Computed values

Formula  Symmetry  System  Theory  Remark  Quadrupole coupling eQVzz/h of ⁶¹Ni [MHz]
anatase TiO<sub>2</sub>  #141  substitutional Ni impurity at the Ti site (NiTi), charge -2, spin 1, about D2d symmetry, nucleus: Ni with 6 O at 2.01 to 2.09 Å, part of the defect and with the most spin  r2SCAN on HSE06 geometries  not checked against measurements  3.26
monoclinic ZrO<sub>2</sub>  #14  substitutional Ni impurity at the Zr site (NiZr), charge +1, spin 1/2, about C1 symmetry, nucleus: Ni with 6 O at 1.84 to 2.05 Å, part of the defect, 1.93 Å from the atom with the most spin  r2SCAN on HSE06 geometries  not checked against measurements; a lower, rearranged state exists  -10.9